DFT results

Formula & Space group & Case & Functional & Remark & Result & measured \\
\hline
CoNi2 & I4/mmm & -0.5% biaxial strain in the (001) plane & PBEsol & - & lowest optical phonon at the zone centre (negative if imaginary) 191.8 cm⁻¹ & - \\
chalcopyrite CdSiAs2 & - & - & LDA & doubtful: it includes the strain energy of another functional's geometry & formation energy -0.1 eV per atom & formation enthalpy = -74.5 kJ/mol \\
B4NAs2Sb & I-42m & pressure: 0.5 GPa & r2SCAN & without LO-TO splitting & highest zone-center phonon frequency 803 cm⁻¹ & - \\
RbPtO6I & P312 & - & r2SCAN+D3(BJ)-ATM & doubtful & mean electron effective mass 1.92 electron masses & - \\